PBEsol+DMFT gives A15 Nb3Al in Pm-3n a largest lasting magnetic moment of any d shell in the paramagnetic regime of 0.194 μB, a largest instantaneous d-shell moment m_inst of 1.745 μB and a ratio of the quasiparticle effective mass to the band mass of 1.140.
PBEsol+DMFT predicts that HfMn2P2 in I4/mmm has a largest lasting magnetic moment of any d shell in the paramagnetic regime of 0.285 μB, a largest instantaneous d-shell moment m_inst of 1.828 μB and a ratio of the quasiparticle effective mass to the band mass of 1.318.